{"formula": "cubic BN (F-43m) containing 5.3×10²¹ cm⁻³ substitutional C on N sites (6.25% site fraction)", "case": "neutral dopants on a regular lattice, r2SCAN cell of the dopant-free crystal, SOC off", "xc": "HSE06 on r²SCAN geometries", "remark": "this method missed its lab check; the mass is rough, as the band is strongly mixed", "optical (conductivity) effective mass of holes [mₑ]": 0.736, "ωp (unscreened) [eV]": 3.16}
{"formula": "In-Ga-O in the amorphous phase (In:Ga at. ratio 1:5)", "case": "O atom (bonded to 3 Ga at 1.82 to 2.12 Å), pristine, quenched model 3", "xc": "HSE06 on r²SCAN geometries", "remark": "such values missed their lab check; a learned potential made the glass; the sign means little, as η is near 1", "¹⁷O quadrupole coupling constant (C_Q) [MHz]": 5.45}
{"formula": "β-gallia", "case": "Zn_{Ga}-Mg_{Ga} pair, charge -1, spin 1/2, on the Ga site with 4 O at a mean 1.84 Å and the Ga site with 6 O at a mean 2.00 Å, about C1 symmetry, nucleus: O with 3 Ga at 1.86 to 1.99 Å, 2.53 Å from the atom with the most spin", "xc": "DD-PBE0 on HSE06 geometries", "isotropic ¹⁷O hyperfine constant A_iso [MHz]": -30.2, "anisotropic part b of the ¹⁷O hyperfine interaction (A∥ = a_iso + 2b) [MHz]": -20.6, "e²qQ/h for ¹⁷O [MHz]": 3.69, "spin density integrated over the atom's Voronoi cell [electrons]": 0.116}
{"formula": "monoclinic zirconium oxide", "sg": "P21/c", "case": "Y_{Zr}-C_{O} pair, charge 0, spin 1/2, on the O site with 3 Zr at a mean 2.09 Å, about C1 symmetry, nucleus: O with 3 Zr at 2.04 to 2.15 Å, 2.74 Å from the atom with the most spin", "xc": "PBEsol on HSE06 geometries", "isotropic ¹⁷O hyperfine constant A_iso [MHz]": -6.14, "anisotropic part b of the ¹⁷O hyperfine interaction (A∥ = a_iso + 2b) [MHz]": -4.15, "spin density integrated over the atom's Voronoi cell [electrons]": 0.035}
{"formula": "rhenium (Re)", "sg": "P63/mmc", "case": "Ga_{Re} defect", "xc": "r2SCAN", "Bader charge on Ga [e]": 0.17, "Ga magnetic moment [μB]": 0, "V_rel [Å³]": -0.3, "nearest Ga–Re separation [Å]": 2.76}
{"formula": "ScF3(100) at its fivefold site", "case": "reaction Sc* + 3 F* + 3 H2O(g) → Sc vacancy + Sc(OH)3(g) + 3 HF(g) at a top Sc atom (originally bonded to 5 F), 1.62 nm² slab cell", "xc": "RPBE//r²SCAN+rVV10", "remark": "r2SCAN+rVV10 missed its lab check on which materials etch; includes a rearrangement of the surface; the vacancy's form may be peculiar to r2SCAN+rVV10", "ΔE_rxn per atom removed (overall reaction) [eV]": 6.62}
{"formula": "RuCp2 adsorbed on amorphous Si3N4 with 4.3 F and 4.3 NH per nm²", "case": "not dissociated, surface concentration 0.86E14 cm-2", "xc": "RPBE-D3//r²SCAN+rVV10", "remark": "not checked against measurements; one small patch, and a learned potential made the glass; the surface is metastable, as it has a lower form", "adsorption energy (negative if bound) [eV]": -0.67}
{"formula": "clean Pd(111)", "case": "ordered monolayer of the carboxylic acid C11H5F17O2 (R-COOH → RCOO* + ½ H2, R = 1H,1H,2H,2H-perfluorodecyl), 3.81 molecules/nm², 1 per cell", "xc": "rev-vdW-DF2", "remark": "this kind of calculation missed its lab check; r2SCAN+rVV10's magnetism here may be an artefact", "z_max(molecules) − z_max(uncoated surface), excluding H atoms [Å]": 15.3}
{"formula": "the reaction Ni(CH2CHCH)(Cp)* → Ni(Cp)* + CH2CHCH* on Ni/Si-terminated NiSi(010) (axes b < a < c)", "xc": "rev-vdW-DF2", "remark": "this method missed its lab check; an adsorbate's ring lies on the surface, and has nearly left its metal", "forward activation barrier from the adsorbed reactant [eV]": 0.61}
{"formula": "amorphous Ta3N5", "case": "reaction Ta-N + NH3 → Ta-NH2 + H-N of one molecule with one Ta-N bond, at one 1.97 Å bond picked for a low transition state, with the attacked Ta bonded to 5 N, and the leaving N to 3 Ta at angles of 100° and 135° to the bond", "xc": "transition-state theory on r²SCAN+rVV10", "remark": "not checked against measurements; a learned potential made the glass; other bonds change too; includes the molecule's move from another atom, where it may react more easily; the attacked bond doesn't fully break; no tunnelling or back reaction", "log₁₀ A (pre-exponential factor A in s⁻¹, with zero-point correction, 25 °C)": 15.1, "log₁₀ A (pre-exponential factor A in s⁻¹, with zero-point correction, 400 °C)": 13.8, "log₁₀ A (pre-exponential factor A in s⁻¹, with zero-point correction, 900 °C)": 13.5}
{"formula": "Pca2₁ HfO2 with Sc on 3.12% and P on 3.12% of the cation sites", "case": "at zero stress, single quasirandom Hf30ScPO64 supercell without domain walls, tensor axes: 1 long axis, 3 along P (P = 0 in fluorite)", "xc": "HSE06", "remark": "not checked against measurements", "33 component of the piezoelectric strain tensor d [pm/V]": -1.2, "31 component of the piezoelectric strain tensor d [pm/V]": -5.6, "32 component of the piezoelectric strain tensor d [pm/V]": -1.9, "15 component of the piezoelectric strain tensor d [pm/V]": -4.4, "24 component of the piezoelectric strain tensor d [pm/V]": 5.5, "effective d33,f of a film clamped by its substrate, along c [pm/V]": -3.26}
{"formula": "the reaction Si2H6* + Cl* → SiH3SiH2* + HCl* on Ni-terminated δ-Ni2Si(100) (axes b < a < c) precovered with 5.7 Cl per nm²", "case": "1.05 nm² cell", "xc": "r²SCAN+rVV10//rev-vdW-DF2", "remark": "the same calculation in rev-vdW-DF2 missed its lab check on clean surfaces' barriers; the layer rearranges into a higher form than its reference, and a lower one may exist; it may split as it lands", "activation energy relative to the separately adsorbed reactants [eV]": 1.75}
{"formula": "F-decorated O vacancy near the Al2O3 interface on the As-terminated In0.5Ga0.5As(001) surface", "case": "in amorphous Al2O3, 5.2 Å from interface 1, where the upper (001) face of In0.5Ga0.5As, terminated by As, meets Al2O3", "xc": "r2SCAN", "remark": "one site in one model; a lower structure may be missing; not checked against measurements", "passivation reaction energy relative to F2 molecules, with the Fermi level at In0.5Ga0.5As midgap (negative if exothermic) [eV]": -5.53, "passivation reaction energy (negative if exothermic) from HF, releasing 1/2 H2, Fermi level at mid-gap of In0.5Ga0.5As [eV]": -2.71}
{"formula": "α-cristobalite SiO2(101) slab bearing 4.9 single silanols (≡Si-OH) per square nanometer of surface", "case": "band of the O-H stretch of weakly hydrogen-bonded OH bonded to Si (the lower in wavenumber of 2 such; 3 modes per cell) at the reacting site before the step O-H* + Hf(OMe)4 → O-Hf(OMe)3* + MeOH, 1.6 nm² per periodic cell", "xc": "PBEsol", "remark": "not checked against measurements; rough, from few k-points", "absolute IR intensity A per cell (E ∥ surface, both directions summed) [km/mol]": 1600}
{"formula": "PZT 50/50 (Pb2ZrTiO6)", "sg": "R3m", "case": "Sr_{Pb} defect, 3a site, CN = 9 (O), d_avg = 2.77 Å", "xc": "HSE06", "remark": "this charge state isn't settled", "nearest-neighbor Sr-O distance (charge state +4) [Å]": 2.56, "distance of the Sr atom from the lattice site, charge +4 [Å]": 0.23, "nearest-neighbor Sr-O distance (charge state 0) [Å]": 2.63, "distance of the Sr atom from the lattice site, charge 0 [Å]": 0.17}
{"formula": "gas-phase ligand exchange WOF4 + (CH3)3CNH2 → WO((CH3)3CNH)F3 + HF", "xc": "transition-state theory with Eckart tunneling on PW6B95-D3(BJ)//ωB97X-D3(BJ)", "remark": "the same calculation in ωB97M-V missed its lab check on rates", "log10 of the high-pressure-limit rate constant (cm³ molecule⁻¹ s⁻¹) at 100 °C": -17.5, "log10 of the high-pressure-limit rate constant (cm³ molecule⁻¹ s⁻¹) at 200 °C": -16.8, "log10 of the high-pressure-limit rate constant (cm³ molecule⁻¹ s⁻¹) at 300 °C": -16.3, "log10 of the high-pressure-limit rate constant (cm³ molecule⁻¹ s⁻¹) at 400 °C": -16.0}